First-principles data

Formula & Symmetry & System & Theory & Remark & Result \\
\hline
Mg3Zr2 intermetallic & R-3m & +3% biaxial strain in the (0001) plane & rVV10 & - & density of states within about 0.2 eV of the Fermi level 0.679 states/eV per atom; energy relative to the unstrained cell 14.91 meV/atom; mean in-plane stress, positive in tension 3.361 GPa \\
Pt3SeS3Te2 & P3m1 & +1.2% biaxial strain in the (0001) plane & MS-PBEl & - & density of states within about 0.2 eV of the Fermi level 0.371 states/eV per atom \\
CaZrPt2 intermetallic & P4/mmm & - & r²SCAN+rVV10 & doubtful & density of states within about 0.2 eV of the Fermi level 0.538 states/eV per atom; mean Fermi velocity 5.471 10⁵ m/s \\
Al2P (aluminum phosphide) & P-3m1 & - & HISS & - & density of states within about 0.2 eV of the Fermi level 0.318 states/eV per atom \\
Sr3MgAg2 intermetallic & P4/mmm & - & HISS & - & density of states within about 0.2 eV of the Fermi level 0.771 states/eV per atom \\
HgMoN2 & P63mc & - & DFT (LDA) & - & density of states within about 0.2 eV of the Fermi level 0.213 states/eV per atom \\
Zr2NiP (zirconium nickel phosphide) & Amm2 & - & DFT-HSE06 & - & density of states within about 0.2 eV of the Fermi level 0.507 states/eV per atom; mean Fermi velocity 3.949 10⁵ m/s \\
TaW7 intermetallic & P4/mmm & - & DFT-PBEsol & doubtful & density of states within about 0.2 eV of the Fermi level 0.361 states/eV per atom \\
MnNiCu2 intermetallic & I4/mmm & - & DFT-r2SCAN & - & density of states within about 0.2 eV of the Fermi level 0.377 states/eV per atom; mean Fermi velocity 6.020 10⁵ m/s; spin polarisation near the Fermi level -20.47 %; largest spin moment on one atom 3.832 μB \\
rutile MoO2 & P42/mnm & +3.6% shear strain between [110] and [001] & DFT-PBEsol & - & density of states within about 0.2 eV of the Fermi level 0.553 states/eV per atom; spin polarisation near the Fermi level 34.43 %; largest spin moment on one atom 1.203 μB; energy relative to the unstrained cell 4.505 meV/atom; shear stress 3.538 GPa \\
ordered Y2In1.5Ga0.5Se & Pm & +2.4% uniaxial strain along [010], other dimensions held & DFT-HSE06 & - & density of states within about 0.2 eV of the Fermi level 0.196 states/eV per atom; energy relative to the unstrained cell 5.924 meV/atom; uniaxial stress, positive in tension 3.083 GPa \\
η-AuSn4 & Ccce & +1.6% uniaxial strain along [001] & r²SCAN+SOC & - & density of states within about 0.2 eV of the Fermi level 0.418 states/eV per atom; energy relative to the unstrained cell 1.489 meV/atom; uniaxial stress, positive in tension 1.159 GPa \\